Calculated properties

tetragonal Cu2O(SeO4) (space group P41212) by r2SCAN+U+rVV10 → largest atomic moment 0.69 μB, magnetisation 0.00 T, lead of parallel spins over the best other order -11 meV per magnetic atom
monoclinic YFeScCrN4 (space group P21/m) by r2SCAN → largest atomic moment 3.28 μB, magnetisation 0.00 T, lead of parallel spins over the best other order -208 meV per magnetic atom
rhombohedral CuGaO3 (space group R3c) by r2SCAN → largest atomic moment 0.90 μB, magnetisation 0.00 T, lead of parallel spins over the best other order -113 meV per magnetic atom
orthorhombic Y2Si (space group Pnma) by r2SCAN → largest atomic moment 0.39 μB, magnetisation 0.28 T, size of the spin polarisation at Fermi level 6 %, lead of parallel spins over the best other order 35 meV per magnetic atom
orthorhombic Fe2O3 (space group I212121) by HSE06 → largest atomic moment 4.00 μB, magnetisation 0.54 T, lead of parallel spins over the best other order -266 meV per magnetic atom; vs expt.: Fe2O3 (maghemite (γ)): saturation magnetisation = 0.54 T (298 K); Fe2O3 (α, corundum, R-3c): ordered moment = 5 μB (for Fe)
trigonal Ba2La4Al3Ti2WO18 (space group P-3) by HSE06 → largest atomic moment 1.16 μB, magnetisation 0.10 T
SrCoPd (space group P4mm) by r2SCAN → largest atomic moment 2.04 μB, size of the spin polarisation at Fermi level 39 %
Li2MoTe3 (space group C2/m) by r2SCAN (remark: the magnetic order is undecided) → largest atomic moment 0.37 μB, magnetisation 0.00 T, size of the spin polarisation at Fermi level 0.00 %, lead of parallel spins over the best other order -1 meV per magnetic atom
YZrFe2Ir2 (space group Imm2) by r2SCAN → largest atomic moment 2.83 μB, magnetisation 0.58 T, size of the spin polarisation at Fermi level 25 %, lead of parallel spins over the best other order 9.7 meV per magnetic atom
KBa11Ti9V3N24 (space group Cmm2) by r2SCAN → largest atomic moment 0.53 μB, magnetisation 0.00 T
trigonal Al2Mo4O9 (space group P-3c1) by HSE06 → largest atomic moment 1.27 μB, magnetisation 0.00 T
monoclinic Lu2RuO6 (space group C2/c) by r2SCAN → largest atomic moment 0.84 μB, magnetisation 0.00 T, lead of parallel spins over the best other order -19 meV per magnetic atom
orthorhombic CrNiC (space group Pnma) by r2SCAN (remark: the magnetic order is undecided) → largest atomic moment 1.37 μB, magnetisation 0.04 T, size of the spin polarisation at Fermi level 10 %
SrCaMoTe4 (space group P-1) by r2SCAN (remark: the magnetic order is undecided) → largest atomic moment 1.01 μB, magnetisation 0.02 T, size of the spin polarisation at Fermi level 1 %, lead of parallel spins over the best other order 0.0 meV per magnetic atom
orthorhombic CoMnSe3 (space group Pmn21) by r2SCAN+rVV10 → largest atomic moment 4.39 μB, magnetisation 0.28 T, size of the spin polarisation at Fermi level 100 %, lead of parallel spins over the best other order -27 meV per magnetic atom
Co2HfSi (space group Fm-3m) by r2SCAN → largest atomic moment 1.18 μB, magnetisation 0.45 T, size of the spin polarisation at Fermi level 100 %, lead of parallel spins over the best other order 146 meV per magnetic atom
orthorhombic TaWCo4B2 (space group Amm2) by r2SCAN → largest atomic moment 1.06 μB, magnetisation 0.00 T, size of the spin polarisation at Fermi level 0.00 %, lead of parallel spins over the best other order -38 meV per magnetic atom
CuNiHfO4 (space group P2/c) by r2SCAN+U → largest atomic moment 1.65 μB, magnetisation 0.00 T, lead of parallel spins over the best other order -90 meV per magnetic atom
trigonal MnGeTeO6 (space group P-31c) by HSE06+D3 → largest atomic moment 4.34 μB, magnetisation 0.00 T, lead of parallel spins over the best other order -4 meV per magnetic atom
monoclinic Rb3Ni2Cl9 (space group P2/c) by r2SCAN → largest atomic moment 0.89 μB, magnetisation 0.06 T, lead of parallel spins over the best other order 2.3 meV per magnetic atom
orthorhombic ThMn2Ni3 (space group Cmmm) by r2SCAN → largest atomic moment 3.50 μB, magnetisation 0.00 T, size of the spin polarisation at Fermi level 0.00 %, lead of parallel spins over the best other order -5 meV per magnetic atom
orthorhombic CeYO3 (space group Pnma) by r2SCAN (remark: the magnetic order is undecided) → largest atomic moment 0.94 μB, magnetisation 0.15 T, lead of parallel spins over the best other order 0.0 meV per magnetic atom
Pr4Co3O10 (space group P21/c) by r2SCAN+U (remark: 4f moments left out; the magnetic order is undecided) → largest atomic moment 2.26 μB, magnetisation 0.39 T, size of the spin polarisation at Fermi level 100 %, lead of parallel spins over the best other order 0.0 meV per magnetic atom
orthorhombic CuMnVSe4 (space group Imma) by r2SCAN+rVV10 → largest atomic moment 3.65 μB, magnetisation 0.42 T, size of the spin polarisation at Fermi level 90 %, lead of parallel spins over the best other order 63 meV per magnetic atom